{"formula": "CaCd11Zn4Se16", "sg": "I-42m", "xc": "HSE06 hybrid DFT", "calculated band gap [eV]": 1.8}
{"formula": "perovskite VMnO3", "sg": "#62", "xc": "r²SCAN+U", "volume [Å³ per atom]": 10}
{"formula": "Si2ON2", "sg": "#36", "case": "tin on the silicon site", "xc": "the study of a defect (r²SCAN, against HSE06's band edges, with one trapped carrier's self-interaction removed)", "defect's formation energy in mid-gap, under the growth that favours it [eV]": 3.05}
{"formula": "ZnNi2Si", "sg": "#225", "case": "(110) surface plane, sites: 2", "xc": "RPA, on RPBE's structures", "adsorption energy of H in the RPA [eV]": -0.37}